Formula	Symmetry	System	Method	Result
Ag₃Ge	P6₃/mmc	-	PET-MAD-S 1.6 (machine-learned potential)	heat of formation 0.14 eV atom⁻¹
ZnBr₂	I4̄2d	(110) surface plane, film 6.1 angstroms in thickness	HSE12	calculated lowest direct band-gap energy E_dir 5.050 eV